Within r2SCAN, alpha-ThSi2-type lanthanum digermanide is found to have a mean atomic volume of 24 Å3/atom.